DFT results

Task: estimate the DFT (r2SCAN) result for YRu₂SiC (Cmcm).
Answer: electrons per atom (filled shells, Y 4d) 2.0, electrons per atom (filled shells, Ru 4d) 7.3, band centre from the Fermi level (filled shells, Ru 4d) -3.04 eV, electrons per atom (filled shells, Si 3p) 2.8, band centre from the Fermi level (filled shells, Si 3p) -3.73 eV and electrons per atom (filled shells, C 2p) 3.0

Q: What does DFT (r2SCAN) give for YCoNi2 (R-3m)?
A: The states at the Fermi level per eV per atom of its element (Y 4d) is 0.54, the states at the Fermi level per eV per atom of its element (Co 3d) is 1.28 and the states at the Fermi level per eV per atom of its element (Ni 3d) is 0.55.

Task: estimate the r2SCAN+rVV10 result for LiHg2Cl5 (P1).
Answer: electron density of states mass 0.76 m_e, effective density of conduction states at 300 K 1.7e+19 per cm³, distance to the next conduction band 1.49 eV, hole mass 2.6 m_e, hole density of states mass 3.8 m_e and effective density of valence states at 300 K 1.9e+20 per cm³

Q: What does DFT (r2SCAN) give for Ta₂GeC (P6₃/mmc)?
A: The states at the Fermi level is 0.29 per eV per atom.

Task: estimate the r2SCAN+rVV10 result for Ba2AuAt (R-3m).
Answer: field gradient Vzz (Ba) -4.74 ×10²¹ V/m², field gradient's asymmetry (Ba) 0.00, quadrupole coupling size (Ba) 27.1 MHz, highest NQR line (Ba) 13.5 MHz, field gradient Vzz (At) 11.4 ×10²¹ V/m² and field gradient's asymmetry (At) 0.00

Task: estimate the DFT (r2SCAN) result for Ag8Au3 (C2/m).
Answer: mean Bader basin volume (Ag) 16.4 Å³ and mean Bader basin volume (Au) 19.8 Å³

Q: What does r2SCAN+U give for FeIn2TiO6 (P1)?
A: The shear modulus is 59.1 GPa, the Young's modulus is 159 GPa, the Poisson ratio is 0.34, the density is 6.12 g/cm³, the hydrostatic bulk modulus is 166 GPa and the universal anisotropy index is 0.35.

Task: estimate the DFT (r2SCAN) result for Ca₃Ni₈Pd (R-3m).
Answer: elastic constant (C11) 182 GPa, elastic constant (C12) 86.9 GPa, elastic constant (C13) 75.3 GPa, elastic constant (C33) 193 GPa, elastic constant (C44) 54.6 GPa and elastic constant (C14) 11.2 GPa

Task: estimate the DFT (r2SCAN) result for Hf₂NiSn (P2₁/m).
Answer: reflectance (450 nm) 40 %, reflectance (550 nm) 40 %, reflectance (633 nm) 47 % and reflectance (650 nm) 48 %

Q: What does DFT (r2SCAN) give for U₂Sn₂S₇ (Imm2)?
A: The hole mass (along c) is 0.81 m_e, the hole mass (along b) is 1.4 m_e and the hole mass (along a) is 3.0 m_e.

Q: What does DFT (r2SCAN) give for Ca₆PdO₈ (Fm-3m)?
A: The mean Bader basin volume (Ca) is 11.8 Å³, the mean Bader basin volume (Pd) is 11.6 Å³ and the mean Bader basin volume (O) is 15.8 Å³.

Task: estimate the hybrid DFT (HSE06) result for LaBiO3 (P21/m).
Answer: calculated least direct gap 4.21 eV, calculated band gap with spin-orbit coupling 3.80 eV and calculated least direct gap with spin-orbit coupling 3.99 eV

Q: What does DFT (r2SCAN) give for Sc₂HfAlN (P4/mmm)?
A: The states at Fermi level with spin-orbit coupling is 0.50 per eV per atom and the cohesive energy with spin-orbit coupling is 5.57 eV/atom.

Task: estimate the DFT (r2SCAN) result for Eu₃Pd₂P₄ (C2/m).
Answer: mean Bader basin volume (Eu) 18.7 Å³, mean Bader basin volume (Pd) 20.9 Å³ and mean Bader basin volume (P) 21.1 Å³

Task: estimate the DFT (r2SCAN) result for Y2In2AlSn3 (Pmmm).
Answer: mean Bader basin volume (Y) 16.9 Å³, mean Bader basin volume (In) 25.9 Å³, mean Bader basin volume (Al) 22.4 Å³ and mean Bader basin volume (Sn) 29.1 Å³

Task: estimate the r2SCAN+rVV10 shifted to the HSE06 gap result for Tl₃NpPu₂Te₆ (C2/m).
Answer: refractive index at long wavelengths 2.95, electronic permittivity 8.68, refractive index at 589 nm 3.16, birefringence at long wavelengths 0.137, birefringence at 589 nm 0.251 and onset of direct absorption at 1 per μm 1.57 eV